compound, system, method, number of broken back bonds per cell
"initially bare tetragonal SrTiO3(001), TiO2-ended, after replacing 2.5 O per nm² by 2 F each", 1.21 nm² cell, r2SCAN+rVV10, 0